Bi2O2S (space group I4/mmm), (101) surface, 11.1 Å film by GGA-PBE => γ_surf 0.3 J/m²
(001)-oriented Ge₂Si₃ surface (space group C2/m, #12), 5.3-Å-thick slab passivated with hydrogen by HSE06@PBE => calculated band-gap energy 2.9 eV
SnSi₂O₆ (space group C2, #5) by GGA-PBE => lattice parameter along the a axis 9.363 Å, b lattice parameter 4.964 Å, length of lattice vector c 5.765 Å, D_calc 3.358 g/cm^3, mean nearest-neighbour distance 1.669 Å, Sn–neighbour distance averaged over the 4 closest atoms 1.952 Å
CoNi₂Al₃ (space group P2₁/m, #11) by PET-OMat-S (machine-learned potential) => VRH shear modulus G 69.73 GPa, polycrystalline Young's modulus (Hill) 182.8 GPa